DFT results

* CrBr3 (chromic bromide), isolated sheet: DFT (PBE) largest local magnetic moment (spin contribution) 2.934 Bohr magnetons
* Cd2SeTe (R3m), (0001)-plane biaxial strain: +1.5%: DFT (PBE) theoretical VBM–CBM gap 0.31 eV
* MoPt (P4/mmm): PET-OMAD-S (machine-learned potential) cell volume per atom 14.9 A^3/atom
* D022 TiAl3 (I4/mmm): DFT (PBEsol) cell volume per atom 15.6 A^3/atom
* NiAg (Pm-3m): DFT (PBEsol) heat of formation 0.30 eV per atom
* ilmenite-type magnesium metasilicate, under 2.5 GPa: rSCAN CBM effective mass 0.41 m₀
* HfGeTi2O8 (P2), +1.2% biaxial strain in the (001) plane: DFT (PBEsol) cell volume per atom 11.9 A^3/atom
* Zn2AsBr (P2), (001)-plane biaxial strain: -0.8%: PBE+D3(BJ) CBM effective mass 0.41 m₀
* GeO2 (germanium(IV) oxide) (R32): rigid-ion Morse (force field) elastic tensor component C44 27.35 GPa, Poisson's ratio (Hill) 0.357, isotropic aggregate VP 5.030 km s⁻¹, vt (polycrystal) 2.369 km s⁻¹, elastic-constant Debye temperature TD 291.1 K; vs observed: GeO2 (amorphous): Poisson's ratio 0.192, longitudinal speed of sound 3.61 km/s (290 K), Debye temperature 309 K (low-temperature limit); GeO2 (rutile, P42/mnm): transverse speed of sound 4.9 km/s (298 K)
* SiWO5 (Pm): r2SCAN meta-GGA CBM effective mass 2.42 m₀
* YVO3 (Imma), +2% uniaxial strain along [010], other dimensions held: DFT (PBE) magnetic moment 0.40 μB/atom
* Ba2SrNiP3 (Cmce): DFT (PBE) largest local magnetic moment (spin contribution) 0.000 Bohr magnetons
* W3MoS8 (Imm2): vdW-DF-cx harmonic mean of the directional hole effective masses 0.646 m₀
* GdCo2Si2 (I4/mmm), uniaxially strained by -2.4% along [001]: DFT (PBE) cell volume per atom 14.7 A^3/atom
* GaAlN2 (Pmn21), ε_biax = +1.6% in the (001) plane, all other strains zero: DFT (PBE) CBM effective mass 0.23 m₀
* rock-salt calcium monotelluride: DFT-LDA (remark: without LO-TO splitting) highest-frequency Γ mode without LO–TO splitting 171 1/cm
* AlP (P-6m2): DFT (PBEsol) heat of formation -0.17 eV per atom; vs observed: AlP (F-43m): formation enthalpy -0.863 eV/atom (298 K)
* BaHgS2 (R-3m): DFT (PBEsol) elastic tensor component C33 66.60 GPa, elastic tensor component C44 1.10 GPa
* InAl2P2As (Imm2): PET-OMat-S (machine-learned potential) cell volume per atom 23.4 A^3/atom
* In3GaTe4, isolated sheet, +1.5% equibiaxial in-plane strain: BLYP (remark: doubtful) harmonic mean of the directional hole effective masses 2.170 m₀
* Bi2S3 (bismuth sulphide), isolated sheet, +1.2% equibiaxial in-plane strain: SevenNet-0 (machine-learned potential) strain energy 1.873 meV atom⁻¹, average in-plane stress (tensile positive) 0.858 N/m
* HgSnSeTe (Ima2): revTPSS (remark: doubtful: it includes the strain energy of another functional's geometry) heat of formation -0.16 eV per atom
* W4SSe7 (Pm): PBE+D3(BJ) distance from selenium to the closest atom in its first coordination shell 2.531 Å, distance from Se to its farthest first-shell neighbor 2.543 Å
* Ga6AlN3As4 (R3m), (0001)-plane biaxial strain: +1%: PBE+D3(BJ) cell volume per atom 18.1 A^3/atom
* In3GaSbAs3 (R3m), -1% biaxial strain in the (0001) plane: DFT (PBE) unit-cell parameter a 4.341 Å, c-axis length 43.10 Å, mass density 5.388 g cm⁻³, mean distance to the closest neighbouring atom 2.623 Å, distance from arsenic to the closest atom in its first coordination shell 2.489 Å, distance from As to its farthest first-shell neighbor 2.678 Å
* AlGa2P3 (I-4m2): mBJ harmonic mean of the directional hole effective masses 0.330 m₀
* LiMgMnF6 (C2/c): r2SCAN meta-GGA largest local magnetic moment (spin contribution) 3.750 Bohr magnetons
* AgCo2Ni (I4/mmm): EAM (force field) elastic tensor component C44 65.13 GPa, Poisson's ratio (Hill) 0.371, isotropic aggregate VP 4.697 km s⁻¹, vt (polycrystal) 2.129 km s⁻¹, elastic-constant Debye temperature TD 305.0 K
* K2Hg2BiSb (P-6m2): MACE-MPA-0+D3(BJ) (machine-learned potential) (remark: doubtful: it relaxed to a cell whose proportions differ from the given one's by over 8%) cell volume per atom 33.0 A^3/atom
* HfTi3 (Imm2), uniaxially strained by +1.2% along [100]: vdW-DF2 electronic density of states near the Fermi level (within about 0.2 eV) 1.175 states/eV per atom, average Fermi velocity 2.469 10⁵ m/s, strain energy 1.075 meV atom⁻¹, uniaxial tensile stress (negative in compression) 1.153 GPa
* Sr2ScReO6 (Fm-3m), (001)-plane biaxial strain: +2.25%: PW91 (remark: doubtful) spin polarization near the Fermi level 36.00 %, largest local magnetic moment (spin contribution) 0.565 Bohr magnetons
* CaSrO4 (I422), uniaxially strained by +3% along [001]: DFT (PBEsol) strain energy 7.488 meV atom⁻¹, uniaxial tensile stress (negative in compression) 6.447 GPa